Calculated properties

formula & space group & case & theory & remark & result \\
\hline
AlSiP3 & Pnma & neutral vacancy on the Si sublattice (VSi), periodic cell with 40 atoms & DFT-r2SCAN & - & average outward displacement of the defect's nearest neighbors 0.105 angstrom; maximum displacement of a host atom from its unrelaxed position 0.280 angstrom \\
Au3Hf2(110) surface & P4/nmm & d_slab = 9.9 Å & DFT-PBEsol & - & workfunction 4.49 eV \\
SnCdAsSb & I2_12_12_1 & - & TM & doubtful: it includes the strain energy of another functional's geometry & E_f 0.01 eV atom⁻¹ \\
Ti3NiS6 & P-31c & Zr substituting for Ti (site 2 of 2), 1 in 12 & DFT-HSE06 & - & substitution energy E_sub -0.36 eV \\
Al2ScAg3O6 & C2/m & - & DFT-r2SCAN & - & computed band-gap energy 1.98 eV \\
AlRhCa2(11-20) surface & R3m & d_slab = 6.3 Å & DFT-PBEsol & - & workfunction 3.31 eV \\
RhYGe & Pnma & neutral H interstitial defect (H_{i}), 24-site supercell, all Δμ = 0 relative to the elemental phases & DFT-r2SCAN & - & E_form -0.14 eV \\
Al2Cu4Ni(010) surface & Cm & d_slab = 8.9 Å & DFT-HSE06 & - & density of electronic states g(E) within roughly 0.2 eV on either side of the Fermi level 0.249 states/eV per atom \\
Ni9Fe2Ta & P4/mmm & neutral vacancy on the Ni sublattice (VNi) (site 1 of 4), 48-site supercell, all Δμ = 0 relative to the elemental phases & r2SCAN+rVV10 & - & E_form 1.78 eV \\
Ni2Co6Fe & - & slab model of the (001) surface, roughly 10 angstroms thick, using the ordered phase's crystallographic axes, outermost cobalt atoms replaced by palladium & DFT-r2SCAN & - & workfunction 4.70 eV \\
Ga2SeS & P-6m2 & Ga-site Ge (GeGa) (site 2 of 4), site fraction 1/24 & r2SCAN+D3(BJ) & - & unit cell dimension a 3.679 angstrom; c-axis lattice parameter 31.60 angstrom; doped-site bond distance d_avg, averaged over the 4 nearest neighbours 2.461 angstrom; volumetric strain based on volume per atom 0.418 % \\
In3N2As & Cm & - & DFT-r2SCAN & - & unit cell dimension a 14.14 angstrom; lattice constant b 3.780 angstrom; c-axis lattice parameter 8.885 angstrom \\
Ni4ZrP2 & P4_2/mnm & neutral vacancy on the Ni sublattice (VNi), periodic cell with 28 atoms & DFT-HSE06 & - & density of electronic states g(E) within roughly 0.4 eV on either side of the Fermi level 0.495 states/eV per atom \\
AlInS2 & Ima2 & Al-site Sn (SnAl), site fraction 1/8 & DFT-HSE06 & - & computed largest energy gap near the Fermi level 0.997 eV; computed E_LUMO − E_HOMO 0.000 eV \\
Au2PtMg3 & P4/mmm & - & BEEF-vdW & - & density of electronic states g(E) within roughly 0.2 eV on either side of the Fermi level 0.319 states/eV per atom \\
BaIr2Sn2 & - & (010) film, about 12 Å thick (on the ordered crystal's own axes), with Ge for the outermost Sn & DFT-PBEsol & - & mean nearest-neighbor separation 2.653 angstrom; vertical distance between the top and bottom atoms 9.597 angstrom; distance from a substituent to the closest unsubstituted atom of the slab 2.330 angstrom \\
PtLaGeSi & P2_1/m & Ge-site As (AsGe), site fraction 1/8 & PET-OMAD-S (machine-learned potential) & - & substitution energy E_sub -0.31 eV \\
Ta2Ti3NbMo10 & Amm2 & - & DFT-PBEsol & - & E_f -0.12 eV atom⁻¹ \\
Ba2Mg6SiGe2 & Amm2 & - & LAK & - & mean atomic volume 26.5 A^3/atom \\
L10 IrV & P4/mmm & - & BEEF-vdW & - & density of electronic states g(E) within roughly 0.4 eV on either side of the Fermi level 1.093 states/eV per atom \\
Te2Se & R3m & 2D form, layer count 2 & HSE06+D3(BJ) & doubtful & ionization energy 5.96 eV \\
AlCr4B6 MAB phase & - & Al-site In (InAl), site fraction 1/4 & r2SCAN+rVV10 & - & density of electronic states g(E) within roughly 0.4 eV on either side of the Fermi level 0.462 states/eV per atom \\
Cs2NaFeBr6 & I4/mmm & - & r2SCAN50 & not the ground state & computed largest energy gap near the Fermi level 5.319 eV; computed E_LUMO − E_HOMO 5.319 eV; largest local spin magnetic moment μ_spin 4.271 μ_B \\
CuTa4Te4Se4 & I-4m2 & Ta-site W (WTa), site fraction 1/8 & DFT-HSE06 & - & density of electronic states g(E) within roughly 0.4 eV on either side of the Fermi level 0.347 states/eV per atom \\
SrO2(100) surface & Cmcm & d_slab = 7.7 Å & DFT-HSE06 & - & CBM depth below vacuum 1.20 eV \\
AlPt9Ta2 & P4/mmm & Ta-site Nb (NbTa), site fraction 1/4 & DFT-r2SCAN & - & substitution energy E_sub 0.17 eV \\
Sc3Te2S2 & C2/m & - & MS-PBEl & doubtful: it includes the strain energy of another functional's geometry & E_f -1.60 eV atom⁻¹ \\
PbAlZn4Y4 & P4/m & - & DFT-HSE06 & - & computed band-gap energy 0.00 eV \\
body-centered cubic Nb & - & - & rVV10 & - & density of electronic states g(E) within roughly 0.4 eV on either side of the Fermi level 1.457 states/eV per atom \\
Ag2ClBr(010) surface & Fmm2 & d_slab = 11.8 Å & HSEsol & - & computed smallest valence-to-conduction band gap at the same k-point 3.029 eV \\
PtTiSi2(010) surface & Pmn2_1 & d_slab = 11.1 Å & DFT-PBEsol & - & density of electronic states g(E) within roughly 0.2 eV on either side of the Fermi level 0.752 states/eV per atom \\
SnTa5(010) surface & Cmmm & d_slab = 13.7 Å & DFT-r2SCAN & - & mean nearest-neighbor separation 2.830 angstrom; slab thickness d between the centres of the outermost atoms 11.35 angstrom; minimum interatomic distance 2.745 angstrom \\